DFT results

* Chevrel phase CdMo6Se8, r2SCAN-optimized geometry: LAK + Boltzmann transport with a constant mean free path (remark: the same calculation in r2SCAN missed its lab check) weak-field ordinary Hall coefficient at 295 K with the magnetic field along the a axis 7.61 ×10⁻¹⁰ m³/C, normal Hall coefficient at 295 K in a weak magnetic field parallel to c (negative for n-type conduction) 6.84 ×10⁻¹⁰ m³/C, direction-averaged initial slope dρ_H/dB of the ordinary Hall resistivity at 295 K (negative if electron-like) 7.35 ×10⁻¹⁰ m³/C
* D022 VNi3: RPBE + Boltzmann transport with electron-phonon scattering (remark: the same calculation in r2SCAN missed its lab check on Hall coefficients for a constant mean free path) weak-field ordinary Hall coefficient at 295 K with the magnetic field along the a axis 2.07 ×10⁻¹⁰ m³/C, normal Hall coefficient at 295 K in a weak magnetic field parallel to c (negative for n-type conduction) 2.52 ×10⁻¹⁰ m³/C, direction-averaged initial slope dρ_H/dB of the ordinary Hall resistivity at 295 K (negative if electron-like) 2.22 ×10⁻¹⁰ m³/C, Hall mobility μH limited by electron-phonon scattering (T = 295 K, from orientationally averaged quantities) 14 cm²/Vs
* Re2SbO6 [C2/c], r²SCAN geometry, b < c < a setting: HSE06 + Boltzmann transport with a constant relaxation time (remark: the same calculation in r2SCAN missed its lab check on Hall coefficients for a constant mean free path; so anisotropic that a polycrystal's value can lie far from the mean; numerically unsure, as it hardly conducts in one direction) direction-averaged initial slope dρ_H/dB of the ordinary Hall resistivity at 295 K (negative if electron-like) -4.76 ×10⁻¹⁰ m³/C
* CrB-type SrSi [Cmcm], r2SCAN structure, axes c < a < b: r2SCAN with spin–orbit coupling + Boltzmann transport with a constant relaxation time (remark: the same calculation in r2SCAN missed its lab check on Hall coefficients for a constant mean free path; the mean Hall coefficient's sign depends on the scattering that is assumed; so anisotropic that a polycrystal's value can lie far from the mean) weak-field ordinary Hall coefficient at 295 K with the magnetic field along the a axis -12.5 ×10⁻¹⁰ m³/C, ordinary Hall coefficient R0 at 295 K in a weak field parallel to b (negative for electron-like carriers) 32.8 ×10⁻¹⁰ m³/C, normal Hall coefficient at 295 K in a weak magnetic field parallel to c (negative for n-type conduction) 7.08 ×10⁻¹⁰ m³/C, direction-averaged initial slope dρ_H/dB of the ordinary Hall resistivity at 295 K (negative if electron-like) 9.13 ×10⁻¹⁰ m³/C
* LuPdIn [P-62m], r2SCAN structure: LAK + Boltzmann transport with a constant mean free path (remark: the same calculation in r2SCAN missed its lab check; the mean Hall coefficient's sign depends on the scattering that is assumed; so anisotropic that a polycrystal's value can lie far from the mean) weak-field ordinary Hall coefficient at 295 K with the magnetic field along the a axis 0.524 ×10⁻¹⁰ m³/C, normal Hall coefficient at 295 K in a weak magnetic field parallel to c (negative for n-type conduction) -2.95 ×10⁻¹⁰ m³/C, direction-averaged initial slope dρ_H/dB of the ordinary Hall resistivity at 295 K (negative if electron-like) -0.635 ×10⁻¹⁰ m³/C
* HfPtAl [P-62c], r2SCAN-optimized geometry: r2SCAN with spin–orbit coupling + Boltzmann transport with a constant relaxation time (remark: the same calculation in r2SCAN missed its lab check on Hall coefficients for a constant mean free path; so anisotropic that a polycrystal's value can lie far from the mean) weak-field ordinary Hall coefficient at 295 K with the magnetic field along the a axis -3.58 ×10⁻¹⁰ m³/C, normal Hall coefficient at 295 K in a weak magnetic field parallel to c (negative for n-type conduction) 30.0 ×10⁻¹⁰ m³/C, direction-averaged initial slope dρ_H/dB of the ordinary Hall resistivity at 295 K (negative if electron-like) 7.61 ×10⁻¹⁰ m³/C
* Li2RhAl [F-43m], r2SCAN-optimized geometry: r2SCAN + Boltzmann transport with a constant relaxation time (remark: this method missed its lab check on Hall coefficients for a constant mean free path; the mean Hall coefficient's sign depends on the scattering that is assumed) initial slope dρ_H/dB of the ordinary Hall resistivity at 295 K (negative if electron-like) 0.145 ×10⁻¹⁰ m³/C
* tetragonal Al3Zr, r2SCAN-optimized geometry: PBEsol + Boltzmann transport with a constant mean free path (remark: the same calculation in r2SCAN missed its lab check; a component's sign depends on the scattering that is assumed) weak-field ordinary Hall coefficient at 295 K with the magnetic field along the a axis -2.23 ×10⁻¹⁰ m³/C, normal Hall coefficient at 295 K in a weak magnetic field parallel to c (negative for n-type conduction) 1.04 ×10⁻¹⁰ m³/C, direction-averaged initial slope dρ_H/dB of the ordinary Hall resistivity at 295 K (negative if electron-like) -1.14 ×10⁻¹⁰ m³/C
* Rh3Te4 [C2/m], r2SCAN structure, axes b < c < a: HSE06 + Boltzmann transport with a constant relaxation time (remark: the same calculation in r2SCAN missed its lab check on Hall coefficients for a constant mean free path; a component's sign depends on the scattering that is assumed) direction-averaged initial slope dρ_H/dB of the ordinary Hall resistivity at 295 K (negative if electron-like) 1.87 ×10⁻¹⁰ m³/C
* Lu2Pd2In [P4/mbm], r2SCAN-optimized geometry: r2SCAN + Boltzmann transport with a constant relaxation time (remark: this method missed its lab check on Hall coefficients for a constant mean free path) weak-field ordinary Hall coefficient at 295 K with the magnetic field along the a axis -1.61 ×10⁻¹⁰ m³/C, normal Hall coefficient at 295 K in a weak magnetic field parallel to c (negative for n-type conduction) -7.46 ×10⁻¹⁰ m³/C, direction-averaged initial slope dρ_H/dB of the ordinary Hall resistivity at 295 K (negative if electron-like) -3.56 ×10⁻¹⁰ m³/C
* CrB-type ZrNi, DFT-r2SCAN optimised structure, a0 < c0 < b0: r2SCAN with spin–orbit coupling + Boltzmann transport with a constant mean free path (remark: the same calculation in r2SCAN missed its lab check; the lattice has imaginary phonons at 295 K in one or more functionals; a component's sign depends on the scattering that is assumed) weak-field ordinary Hall coefficient at 295 K with the magnetic field along the a axis 0.242 ×10⁻¹⁰ m³/C, ordinary Hall coefficient R0 at 295 K in a weak field parallel to b (negative for electron-like carriers) 0.798 ×10⁻¹⁰ m³/C, normal Hall coefficient at 295 K in a weak magnetic field parallel to c (negative for n-type conduction) -1.93 ×10⁻¹⁰ m³/C, direction-averaged initial slope dρ_H/dB of the ordinary Hall resistivity at 295 K (negative if electron-like) -0.297 ×10⁻¹⁰ m³/C
* Cu2Sb [P4/nmm], r2SCAN-optimized geometry: r2SCAN + Boltzmann transport with a constant mean free path (remark: this method missed its lab check) weak-field ordinary Hall coefficient at 295 K with the magnetic field along the a axis 1.05 ×10⁻¹⁰ m³/C, normal Hall coefficient at 295 K in a weak magnetic field parallel to c (negative for n-type conduction) 1.57 ×10⁻¹⁰ m³/C, direction-averaged initial slope dρ_H/dB of the ordinary Hall resistivity at 295 K (negative if electron-like) 1.22 ×10⁻¹⁰ m³/C
* Y2Ni2Ga [Immm], r2SCAN-optimized geometry with lattice parameters a < b < c: LAK + Boltzmann transport with a constant relaxation time (remark: the same calculation in r2SCAN missed its lab check on Hall coefficients for a constant mean free path; a component's sign depends on the scattering that is assumed; so anisotropic that a polycrystal's value can lie far from the mean) weak-field ordinary Hall coefficient at 295 K with the magnetic field along the a axis -1.48 ×10⁻¹⁰ m³/C, ordinary Hall coefficient R0 at 295 K in a weak field parallel to b (negative for electron-like carriers) 3.71 ×10⁻¹⁰ m³/C, normal Hall coefficient at 295 K in a weak magnetic field parallel to c (negative for n-type conduction) 3.78 ×10⁻¹⁰ m³/C, direction-averaged initial slope dρ_H/dB of the ordinary Hall resistivity at 295 K (negative if electron-like) 2.00 ×10⁻¹⁰ m³/C
* Pd5Pb3 [C2/c], r2SCAN structure, axes c < b < a: PBEsol + Boltzmann transport with a constant relaxation time (remark: the same calculation in r2SCAN missed its lab check on Hall coefficients for a constant mean free path) direction-averaged initial slope dρ_H/dB of the ordinary Hall resistivity at 295 K (negative if electron-like) -0.920 ×10⁻¹⁰ m³/C
* NiRhP [P-62m], r2SCAN-optimized geometry: r2SCAN with spin–orbit coupling + Boltzmann transport with a constant mean free path (remark: the same calculation in r2SCAN missed its lab check; the mean Hall coefficient's sign depends on the scattering that is assumed) weak-field ordinary Hall coefficient at 295 K with the magnetic field along the a axis 5.14 ×10⁻¹⁰ m³/C, normal Hall coefficient at 295 K in a weak magnetic field parallel to c (negative for n-type conduction) 1.61 ×10⁻¹⁰ m³/C, direction-averaged initial slope dρ_H/dB of the ordinary Hall resistivity at 295 K (negative if electron-like) 3.97 ×10⁻¹⁰ m³/C
* LiAg2Ge [Fm-3m], r2SCAN structure: r2SCAN + Boltzmann transport with a constant mean free path (remark: this method missed its lab check) initial slope dρ_H/dB of the ordinary Hall resistivity at 295 K (negative if electron-like) 2.08 ×10⁻¹⁰ m³/C
* SrAs3 [C2/m], structure relaxed with r2SCAN, axes chosen so that a > b > c: HSE06 + Boltzmann transport with a constant mean free path (remark: the same calculation in r2SCAN missed its lab check; without dispersion, so weakly bound layers or chains may lie too far apart; its Fermi surface is small, so slight doping could change this greatly; this method found a gap on its coarse mesh, which may be false; the mean Hall coefficient's sign depends on the scattering that is assumed; so anisotropic that a polycrystal's value can lie far from the mean) direction-averaged initial slope dρ_H/dB of the ordinary Hall resistivity at 295 K (negative if electron-like) -405 ×10⁻¹⁰ m³/C
* Y2Ir3Si5 [Ibam], r2SCAN structure, axes c < a < b: LAK + Boltzmann transport with a constant relaxation time (remark: the same calculation in r2SCAN missed its lab check on Hall coefficients for a constant mean free path) weak-field ordinary Hall coefficient at 295 K with the magnetic field along the a axis 5.00 ×10⁻¹⁰ m³/C, ordinary Hall coefficient R0 at 295 K in a weak field parallel to b (negative for electron-like carriers) -5.20 ×10⁻¹⁰ m³/C, normal Hall coefficient at 295 K in a weak magnetic field parallel to c (negative for n-type conduction) 7.37 ×10⁻¹⁰ m³/C, direction-averaged initial slope dρ_H/dB of the ordinary Hall resistivity at 295 K (negative if electron-like) 2.39 ×10⁻¹⁰ m³/C
* CaPdSn2 [Cmcm], r2SCAN structure, axes a < c < b: HSE06 + Boltzmann transport with a constant mean free path (remark: the same calculation in r2SCAN missed its lab check; a component's sign depends on the scattering that is assumed) weak-field ordinary Hall coefficient at 295 K with the magnetic field along the a axis -2.09 ×10⁻¹⁰ m³/C, ordinary Hall coefficient R0 at 295 K in a weak field parallel to b (negative for electron-like carriers) 3.79 ×10⁻¹⁰ m³/C, normal Hall coefficient at 295 K in a weak magnetic field parallel to c (negative for n-type conduction) 2.65 ×10⁻¹⁰ m³/C, direction-averaged initial slope dρ_H/dB of the ordinary Hall resistivity at 295 K (negative if electron-like) 1.45 ×10⁻¹⁰ m³/C
* SrAuSi3 [I4mm], r2SCAN-optimized geometry: r2SCAN with spin–orbit coupling + Boltzmann transport with a constant relaxation time (remark: the same calculation in r2SCAN missed its lab check on Hall coefficients for a constant mean free path; so anisotropic that a polycrystal's value can lie far from the mean) weak-field ordinary Hall coefficient at 295 K with the magnetic field along the a axis 5.50 ×10⁻¹⁰ m³/C, normal Hall coefficient at 295 K in a weak magnetic field parallel to c (negative for n-type conduction) 6.05 ×10⁻¹⁰ m³/C, direction-averaged initial slope dρ_H/dB of the ordinary Hall resistivity at 295 K (negative if electron-like) 5.68 ×10⁻¹⁰ m³/C
* YCu4Al8 [I4/mmm], r2SCAN-optimized geometry: HSE06 + Boltzmann transport with a constant mean free path (remark: the same calculation in r2SCAN missed its lab check; a component's sign depends on the scattering that is assumed) weak-field ordinary Hall coefficient at 295 K with the magnetic field along the a axis 2.48 ×10⁻¹⁰ m³/C, normal Hall coefficient at 295 K in a weak magnetic field parallel to c (negative for n-type conduction) -2.14 ×10⁻¹⁰ m³/C, direction-averaged initial slope dρ_H/dB of the ordinary Hall resistivity at 295 K (negative if electron-like) 0.938 ×10⁻¹⁰ m³/C
* antiperovskite Y3InC, r2SCAN-optimized geometry: LAK + Boltzmann transport with a constant relaxation time (remark: the same calculation in r2SCAN missed its lab check on Hall coefficients for a constant mean free path; its Fermi surface is small, so slight doping could change this greatly) initial slope dρ_H/dB of the ordinary Hall resistivity at 295 K (negative if electron-like) -186 ×10⁻¹⁰ m³/C
* fcc Ca [Fm-3m], r2SCAN structure: PBEsol + Boltzmann transport with a constant mean free path (remark: the same calculation in r2SCAN missed its lab check) initial slope dρ_H/dB of the ordinary Hall resistivity at 295 K (negative if electron-like) -0.348 ×10⁻¹⁰ m³/C
* Sr3Rh8B6 [Fmmm], r2SCAN structure, axes a < b < c: HSE06 + Boltzmann transport with a constant relaxation time (remark: the same calculation in r2SCAN missed its lab check on Hall coefficients for a constant mean free path) weak-field ordinary Hall coefficient at 295 K with the magnetic field along the a axis 5.55 ×10⁻¹⁰ m³/C, ordinary Hall coefficient R0 at 295 K in a weak field parallel to b (negative for electron-like carriers) 4.83 ×10⁻¹⁰ m³/C, normal Hall coefficient at 295 K in a weak magnetic field parallel to c (negative for n-type conduction) 6.77 ×10⁻¹⁰ m³/C, direction-averaged initial slope dρ_H/dB of the ordinary Hall resistivity at 295 K (negative if electron-like) 5.72 ×10⁻¹⁰ m³/C